Computed values

1. amorphous Al2O3 on amorphous InGaZnO4, In atom (bonded to 2 O at 2.15 to 2.18 Å and 1 Al at 2.68 Å; 1.3 Å from the defect's centre; 1.1 Å into the amorphous Al2O3 from the interface) at an O vacancy (charge 0; 2.0 Å into the amorphous Al2O3 from the interface) in a stack: PBEsol ΔSCF on HSE06 geometries (remark: atoms' shifts narrowly missed their lab check; one small model of the interface; includes a wider rearrangement of the stack) final-state component of the In 3d CLS vs. the same atom in the defect-free cell -0.24 eV